compound; symmetry; case; method; remark; result
monoclinic HfO2; P21/c, monoclinic; N_O-Nb_Hf pair, charge -1, spin 1/2, on the O site with 4 Hf at a mean 2.20 Å, about C1 symmetry, nucleus: Hf with 7 O at 2.05 to 2.25 Å, 3.44 Å from the atom with the most spin; HSE06 hybrid DFT; "hardly checked against measurements for such a metal; the isotropic part lacks core polarization"; "smallest-magnitude principal value of the ¹⁷⁷Hf hyperfine tensor 13.1 MHz; hafnium-177 hyperfine interaction tensor eigenvalue with the middle absolute value 13.9 MHz; ¹⁷⁷Hf A-tensor eigenvalue of largest magnitude 14.1 MHz"
reaction Ir(EtCp)(chd)* → Ir(cyclo[CH2CHCHCHCHCH])(EtCp)* + H* on Ir(211) precovered with 1.6 (EtCp) per nm²; -; 1.82 nm² cell, chd: 1,3-cyclohexadiene; harmonic transition-state theory on r²SCAN+rVV10//rev-vdW-DF2; "the same calculation in rev-vdW-DF2 missed its lab check on clean surfaces' barriers; may be too fast, as any rise to the separated fragments isn't counted"; log10(reaction probability per collision from the gas) at 300 °C, site blocking by the layer ignored 0.0
α-quartz SiO2(0001) surface with 9.7 geminal OH groups per nm²; -; etch step (*O)2SiF2 + HCl(g) + H2O(g) → (*O)SiClF2 + *OH + H2O(g) (HCl breaking the Si-O back bond, with H2O as the proton's relay), in-plane cell area of 1.44 nm²; HSE06-D3(BJ)//r²SCAN+rVV10; "not checked against measurements; a proton is already shared or passed in the adsorbed state"; co-adsorption energy of the two reactant molecules (negative if bound) -1.14 eV
Hf-doped wurtzite Al0.75Sc0.25N with Hf on 6.25% of cation sites and charge-compensating vacancies on 2.08% of cation sites; -; (0001)-oriented film at +2% epitaxial strain, biaxial, one Al32Sc12Hf3N48 special quasirandom structure, uniform switching through the hexagonal layered (h-BN-type) phase; HSE06 on r²SCAN+rVV10 geometries; -; calculated energy gap (at the transition state) 2.78 eV
GaN; -; Sn_Ga-H_i pair, overall spin moment 0 μB when the defect charge is +2, 1 μB when it is +1, metastable arrangement when it is +2; DD-r²SCAN + one-dimensional multiphonon theory with HSE06 coupling; "one charge is never the lowest (negative U); the pair isn't bound at some charges; one vibration describes it poorly; such values missed their lab check badly, and real capture can be far faster"; direct non-radiative multiphonon capture cross-section for holes at 300 K, defect initially in charge state +1 9.1e-24 cm²
(0001)-oriented wurtzite Al0.67Sc0.33N between short-circuited titanium-terminated TiN(111) electrodes; -; 8 cation planes thick, ordered alloy with zigzag chains of the rarer cation, rock-salt TiN strained to fit the film, single domain, with Y in place of all the outermost cations at its top interface, polarized toward the top interface; PBEsol on r²SCAN+rVV10 geometries; "not checked against measurements; the electrode is strained by up to 5.6%; an interface reacted"; electron barrier shift ΔΦe at the upper interface (nonstoichiometric minus stoichiometric) -0.67 eV
amorphous indium gallium oxide with an atomic In:Ga ratio of 1:2; -; "O atom (bonded to 3 Ga; 2.72 Å from the defect) at an O vacancy holding two H (charge +2; as one H on metal and a hydroxyl; the missing O was bonded to 3 Ga; nearest metals Ga at 2.0 Å, Ga at 2.1 Å, Ga at 2.3 Å, Ga at 2.8 Å and Ga at 3.1 Å)"; HSE06 on r²SCAN geometries; "such values missed their lab check; a learned potential made the glass"; ¹⁷O quadrupole coupling C_Q (eQV_zz/h) 5.78 MHz
gaseous IrCp(CO)(OH2); -; name: aqua(carbonyl)(cyclopentadienyl)iridium; G0W0@ωB97X-D3(BJ)//ωB97X-D3(BJ); not checked against measurements; "ionization energy of occupied level 1, counted from the highest, degenerate levels grouped 6.3 eV; ionization energy of occupied level 2, counted from the highest, degenerate levels grouped 7.4 eV; ionization energy of occupied level 3, counted from the highest, degenerate levels grouped 8.3 eV; ionization energy of occupied level 4, counted from the highest, degenerate levels grouped 8.8 eV; ionization energy of occupied level 5, counted from the highest, degenerate levels grouped 9.7 eV; ionization energy of occupied level 6, counted from the highest, degenerate levels grouped 10.1 eV"
ordered In0.25Al0.75P; P-43m, cubic; Sb_In, chemically ordered alloy, elemental reservoirs (Δμi = 0 for all species); rev-vdW-DF2 with HSE06 band edges; not checked against measurements; "defect formation enthalpy with the Fermi energy at midgap 1.96 eV; defect charge state q (EF at midgap) 1 e"
Ca-alloyed RP Sr4Ti3O10 (1 Sr → Ca per 2 f.u.); -; unstressed P1 phase; DFT (PBEsol); not checked against measurements; "lowest zone-center optical phonon frequency of the 34-atom cell without LO-TO splitting 54 cm-1; frequency of the highest zone-center optical mode (34 atoms per cell, no LO/TO splitting) 814 cm-1"
clean InAs(001)-β2(2×4); -; "reaction PH2C(CH3)3(g) → PHC(CH3)3* + H* (dissociative adsorption; PHC(CH3)3 goes to the In atom and H to the As atom) at a threefold atom at the trench's edge and the dimer atom that it bears (bare In and bare As), 2.96 nm² cell"; transition-state theory on HSE06-D3(BJ)//r²SCAN+rVV10; r2SCAN+rVV10 missed its lab check on barriers; "lg(k/s⁻¹), adsorbed state → TS, at 400 °C 3.4; lg(k/s⁻¹), adsorbed state → TS, at 550 °C 5.1; lg(k/s⁻¹), adsorbed state → TS, at 700 °C 6.3"
monoclinic HfO2, space group P21/c, doped with gadolinium (6.25% of cation sites) and containing 1.56% compensating oxygen vacancies; -; polar-phase (001) in-plane lattice, ε∥ = -3%, this phase in its lowest-energy epitaxial orientation, single quasirandom Hf30Gd2O63 supercell; HSE06 on r²SCAN+rVV10 geometries; not checked against measurements; ΔE relative to the polar Pca2_1 film -34.6 meV per formula unit
the gas-phase addition RuO4 + GeH4 → RuO2(GeH3O)(OH); -; -; PBE0-D3(BJ)//ωB97X-D3(BJ); not checked against measurements; ΔH‡(298 K) relative to separated reactants on the singlet surface 14.2 kJ mol⁻¹
Cl-Ge(100)(2×1) with one Ge-Cl bond on each dimer atom; -; recoil ejection of GeCl from the surface, GeCl fragment given one common velocity, bound to the surface by 3 Ge-Ge bonds with its Ge 2.03 Å lower than the top atom of the slab, 25° off the outward normal along a random unobstructed azimuth, 1.28 nm² lateral cell, 0 K; r²SCAN molecular dynamics; not checked against measurements; "estimated kinetic energy of outward center-of-mass motion of escaped GeCl2 for a recoil of 6.356 eV 0.27 eV; estimated kinetic energy of outward center-of-mass motion of escaped GeCl2 for a recoil of 7.013 eV 0.78 eV; estimated kinetic energy of outward center-of-mass motion of escaped GeCl2 for a recoil of 7.781 eV 1.09 eV"
HfOF2 in amorphous form; -; ligand transfer F* + SiHCl(CH3)2 → Cl* + SiHF(CH3)2, which hands Cl to a top Hf atom (originally bonded to 6 F), cell area 1.39 nm²; HSE06-D3(BJ)//r²SCAN+rVV10; "not checked against measurements; one site of one small amorphous model"; "energy of the most stable bound state found, relative to the separated reactants -1.39 eV; ΔE_rxn from the most strongly bound state found to the separated products 1.25 eV"
a-InGaZnO (In:Ga:Zn = 5:1:6); -; O atom (bonded to 3 In and 1 Zn at 2.02 to 2.18 Å), pristine, quenched model 6; LAK on r²SCAN geometries; "such values missed their lab check; a learned potential made the glass"; ¹⁷O quadrupole coupling C_Q (eQV_zz/h) 1.90 MHz
OsSi; Pm-3m, cubic; isolated [111] wire in vacuum, 0.87 nm in diameter,, 24-atom Os12Si12 repeat unit, competing spin configuration, largest moment 0.1 μB, sum of moments 0.96 μB; r2SCAN meta-GGA; "not checked against measurements; another spin state competes"; G_ball/A (300 K, transport along the wire) 0.894 ×10¹⁵ S/m²
monoclinic ZrO2(-111), initially bare, with O replaced by 2 Br at 5.3 per nm²; -; recoil ejection of ZrBr2 from the surface, collective outward-normal kick to ZrBr2, 2 Zr-O and 2 Zr-Br surface bonds, Zr 1.93 Å below the highest atom, 1.33 nm² cell, 0 K; PBEsol on r²SCAN geometries; not checked against measurements; unrelaxed removal energy of neutral ZrBr2 (all atoms fixed) 11.05 eV
an O vacancy with added 2 H near the interface of amorphous Al2O3 on amorphous SiO2; -; 2.6 Å into the amorphous Al2O3 from interface 1; HSE06 hybrid DFT; "one site in one model; the passivant doesn't stay bonded at the defect"; total spin magnetic moment (q = +4) 0.00 μ_B
Al-doped wurtzite ZnO with Al on 12.5% of cation sites and charge-compensating vacancies on 6.25% of cation sites; -; zero stress, one Zn39Al6O48 SQS supercell, coherent switching path through the planar layered-hexagonal structure; r²SCAN+rVV10; not checked against measurements; "activation barrier for ferroelectric switching 59.9 meV per formula unit; energy of the polarization-reversed state with respect to the starting state, for a fixed dopant arrangement -2.9 meV per formula unit"
amorphous indium zinc oxide with an atomic In:Zn ratio of 1:3; -; "O atom (bonded to 2 In and 1 Zn; 3.26 Å from the defect) at an O vacancy holding one H (charge -1; as H on metal; the missing O was bonded to 3 In and 1 Zn; nearest metals Zn at 1.8 Å, In at 1.9 Å, Zn at 2.0 Å, In at 2.8 Å and In at 3.7 Å)"; HSE06 on r²SCAN geometries; "such values missed their lab check; a learned potential made the glass; it may ionize in a larger cell; metals trap two of the electrons, and in HSE06 such forms are almost never as stable as charge +1; includes a lasting rearrangement of the glass; the sign means little, as η is near 1"; ¹⁷O quadrupole coupling C_Q (eQV_zz/h) 2.69 MHz
ordered Ga0.125Al0.875N; Cm, monoclinic; Gd_Al, ordered alloy, Wyckoff position 2a, coordinated by 4 N at an average distance of 1.90 Å, chemical potentials referenced to the elemental phases; r²SCAN with HSE06 band edges; "not converged with the cell's size; the guest's 4f shell is frozen; not checked against measurements"; "defect formation enthalpy with the Fermi energy at midgap 1.90 eV; defect charge state q (EF at midgap) 0.00 e"
Ga vacancy near the pseudomorphic Al0.5Ga0.5N/GaN(0001) interface; -; 4.2 Å into the GaN from interface 2, the N face, (000-1), of GaN against Al0.5Ga0.5N, at a site bonded to 4 N, Fermi level at the VBM of GaN, against α-Ga; HSE06 hybrid DFT; "one site in one model; the defect moves or rebonds away from this site; a hybrid's energy for a metal is a doubtful reference; not checked against measurements"; "E^f (q = +4) 5.09 eV; E^f (q = +3) 5.27 eV; E^f (q = +2) 6.21 eV"
4H-SiC; P63mc; B on C's site next to Ge on Si's site, 4H polytype, charge +1, spin 1, on the hexagonal site of Si and the quasi-cubic site of C, about C1 symmetry, nucleus: Si with 3 C at 1.87 to 1.89 Å and 1 B at 1.99 Å, 1.99 Å from the atom with the most spin; DD-PBE0 on HSE06 geometries; the ground state is unsure; Voronoi spin population of the atom 0.079 electrons
amorphous gallium zinc oxide with an atomic Ga:Zn ratio of 5:1; -; O atom (neighbours Ga at 1.83 Å (which has 4 O), Ga at 1.87 Å (5 O), Zn at 2.07 Å (5 O)), undefected host, quenched structure no. 2, broadening width 1 eV, energies corrected to reproduce the experimental peak in ZnO; r²SCAN with half a core hole; "not checked against measurements; a learned potential made the glass"; "oxygen K-edge photoabsorption cross section at peak 1 of 2 0.99 Mb; X-ray absorption cross-section σ at the 2nd of 2 O K-edge peaks 1.57 Mb"
Si; Fd-3m, cubic; Zr_i at the core of the undissociated 60° dislocation, Burgers vector 1/2⟨110⟩, line along ⟨110⟩, glide plane (111), core structure: glide set, with a 5/7 ring and its core atoms paired along the line, one defect per 15.4 Å of line; r2SCAN meta-GGA; this method missed its lab check; "defect–dislocation interaction energy, attraction counted as positive, Fermi energy 0.21 eV above the valence band edge 1.53 eV; defect–dislocation interaction energy, attraction counted as positive, Fermi energy 0.34 eV above the valence band edge 1.55 eV"
HCO* → CH* + O* on Rh(100); -; -; rev-vdW-DF2; -; "C–O distance in the transition state, breaking bond 2.04 angstrom; imaginary frequency of the transition state (magnitude, rigid slab) 391 cm-1; q_ads(TS), net Bader charge -0.78 e; ZPVE correction to the forward barrier height -0.05 eV"
Ge atom inserted into amorphous Ta2O5; -; cell average, taking the minimum-energy configuration from each cell; PBEsol on r²SCAN geometries; "not checked against measurements; a learned potential made the glass; a charge between them is left out, as it didn't stay on the guest"; ε(+2/+4) − Ev 1.79 eV
manganese at the coincidence-lattice interface of iridium (111) with the nitrogen-terminated (111) face of TiN; -; area per solute 1.02 nm², supercell with 16:13 surface cells, rotation angle 13.9°, in-plane strains in TiN of 0.8% and 0.8%; r2SCAN meta-GGA; "not checked against measurements; an idealized interface, with no sites tried inside the TiN"; impurity segregation energy from substitutional solution in bulk iridium, energetically most favourable site (negative if bound) -0.90 eV
amorphous indium zinc oxide with an atomic In:Zn ratio of 1:2; -; "O atom (bonded to 2 In and 1 Zn; 3.83 Å from the defect) at interstitial H (charge -1; as a hydroxyl; nearest metals Zn at 2.5 Å, In at 2.8 Å, Zn at 2.9 Å, Zn at 3.1 Å and In at 3.1 Å)"; LAK on r²SCAN geometries; "such values missed their lab check; a learned potential made the glass; it may ionize in a larger cell; metals trap two of the electrons, and in HSE06 such forms are almost never as stable as charge +1"; ¹⁷O quadrupole coupling C_Q (eQV_zz/h) 2.82 MHz
a shorted capacitor of polar (Pca21) ZrO2 (001) between Mo(110) electrodes; -; 8 cation planes thick, bcc Mo strained to fit the film, abrupt single-domain model, polarization counted from cubic fluorite, with 1/2 O removed and 1/2 N added for each outermost cation at its top interface, at the bottom electrode; TASK on r²SCAN+rVV10 geometries; "the same calculation in r2SCAN+rVV10 missed its lab check; includes any change in the interface's bonding"; n-type SBH difference between polarization states (away from minus toward the electrode) -0.05 eV
β-Si3N4 (0001) surface without adsorbates; -; "surface Si atom (bonded to 3 N, and to F of the adsorbate; 0.3 Å below the adsorbate-free surface's top heavy atom) beside intact adsorbed CHF3, areal coverage of 0.67 per square nanometer"; HSE06 ΔSCF on r²SCAN+rVV10 geometries; "its lab check passed, but had no case like this; the surface is metastable, as it has a lower form; at best metastable, as a reacted form is lower"; "EB(Si 2p3/2) (adsorbate-free surface E_vac = 0, calibrated to one experimental line) 107.59 eV; Si 2p3/2 binding energy shift relative to the substrate peak 0.78 eV"